We ran r²SCAN+rVV10//rev-vdW-DF2 on CH2CHCH adsorbed on Al/Rh-terminated RhAl(110) precovered with 5.9 AlCl per nm² (1.01 nm² cell) (remark: the same calculation in rev-vdW-DF2 missed its lab check on clean surfaces; an adsorbed state may be short-lived) and found that its formation energy (against CH4(g) and H2(g)) is 4.66 eV and its change in adsorption energy from the clean surface (positive if weaker) is 1.21 eV.

We ran RPBE//rev-vdW-DF2 on Mo(C6H6) adsorbed on Si-terminated Mo3Si(110) precovered with 17.7 Si per nm² (1.35 nm² cell) (remark: the same calculation in rev-vdW-DF2 missed its lab check on clean surfaces; the search may have missed a lower arrangement of the layer) and found that its formation energy (against Mo(s), CH4(g) and H2(g)) is 6.76 eV and its change in adsorption energy from the clean surface (positive if weaker) is -0.05 eV.

When zinc interstitial near the heterointerface of an amorphous Al2O3 film on amorphous InGa3Zn2O8 (5.8 Å into the amorphous InGa3Zn2O8 from interface 1, bonded to 3 O at charge +2, Fermi level at the VBM of amorphous InGa3Zn2O8, against hcp Zn) is calculated with r2SCAN (remark: one site in one model; not checked against measurements), the formation energy (charge +2) is -3.62 eV.

When interstitial O in amorphous In-Ga-Zn oxide (In:Ga:Zn = 3:2:1) (at a site where it rests at charge 0 as a peroxide ion, with O bonded to In at 2.28 Å, In at 2.43 Å, In at 2.49 Å, and O bonded to In at 2.14 Å, In at 2.20 Å, In at 2.43 Å, Fermi level at the conduction band minimum, against ½O2) is calculated with HSE06 (remark: a learned potential made the glass; not checked against measurements, and a related check on crystals missed; one site in one model), the formation energy (charge 0) is 1.22 eV and the formation energy (charge -2) is -1.45 eV.

We ran HSE06 on hydrogen interstitial near the heterointerface of an amorphous La2O3 film on amorphous HfO2 (2.6 Å into the amorphous HfO2 from interface 1, bonded to 1 O at charge +1, bonded to 1 Hf + 2 La at charge -1, Fermi level at the VBM of amorphous La2O3, against H2 molecules) (remark: one site in one model; the H stays a proton, with its electrons on the stack's own atoms; a charge may be bound only by the small cell; not checked against measurements) and found that its formation energy (charge 0) is 1.71 eV.

When CH3CH(CH3)NCCH3 on the Al/Cu-terminated η2-CuAl(001) surface, with a the longest and b the shortest cell axis is calculated with optB88-vdW//rev-vdW-DF2 (remark: the same calculation in rev-vdW-DF2 missed its lab check), the formation energy (against CH4(g), NH3(g) and H2(g)) is 2.88 eV.

We ran rev-vdW-DF2 on SiHCl2 on NiSi(111) with mixed Ni/Si termination and a Me-amd precoverage of 1.9 per nm² (1.54 nm² cell, Me-amd: N,N'-dimethylacetamidinate) (remark: this method missed its lab check on clean surfaces; the layer rearranges into a higher form than its reference, and a lower one may exist; the search may have missed a lower arrangement of the layer) and found that its formation energy (against HCl(g), SiH4(g) and H2(g)) is -2.76 eV.

We ran HSE06 on O interstitial (O_i) near the interface, m-HfO2(001) on a-SiO2 (2.2 Å into the monoclinic HfO2 from interface 1, bonded to 2 Hf + 1 O at charge +2, bonded to 2 Hf + 1 Si at charge -2, Fermi level at the VBM of monoclinic HfO2, against O2 molecules) (remark: one site in one model; its depth differs with its charge; not checked against measurements) and found that its formation energy (charge +1) is -0.48 eV.

We ran HSE06 on N on O's site in amorphous In-Zn oxide (In:Zn = 1:2) (at an O site originally bonded to Zn at 2.00 Å, In at 2.08 Å, Zn at 2.09 Å, In at 2.09 Å, Fermi level at the conduction band minimum, against ½N2 and ½O2) (remark: a learned potential made the glass; not checked against measurements, and a related check on crystals missed; one site in one model; may include the glass's own relaxation; a lower form of another sort isn't counted) and found that its formation energy (charge -1) is 4.04 eV.

When Ga_Hf point defect close to the interface of amorphous HfO2 on amorphous InGaZn4O7 (1.0 Å into the amorphous HfO2 from interface 1, at a site bonded to 7 O, Fermi level at the VBM of amorphous InGaZn4O7, against α-Ga and hcp Hf) is calculated with HISS (remark: one site in one model; includes a wider rearrangement of the stack; not converged with the cell's size; a hybrid's energy for a metal is a doubtful reference; not checked against measurements), the formation energy (charge +1) is 5.31 eV.

When NH2 adsorbed on Ru(10-15) precovered with 1.8 acac per nm² (1.69 nm² cell, acac: acetylacetonate) is calculated with r²SCAN+rVV10//rev-vdW-DF2 (remark: the same calculation in rev-vdW-DF2 missed its lab check on clean surfaces), the formation energy (against NH3(g) and H2(g)) is -1.53 eV.

We ran optB88-vdW//rev-vdW-DF2 on TiCl/Ti5Si3(0001) with mixed Si/Ti termination (remark: the same calculation in rev-vdW-DF2 missed its lab check) and found that its formation energy (against Ti(s), HCl(g) and H2(g)) is -2.46 eV.